IrCu2Al (F-43m) / r²SCAN+rVV10 / heat of formation: -0.3 eV/atom
MnFePt2 (I-4m2) / TM / heat of formation: -0.3 eV/atom
ZrTaP (P-62m) / DFT-r2SCAN / heat of formation: -1.0 eV/atom
Sc3Rh2In3 (P-62m) / DFT-HSE06 (remark: doubtful: it includes the strain energy of another functional's geometry) / heat of formation: -0.8 eV/atom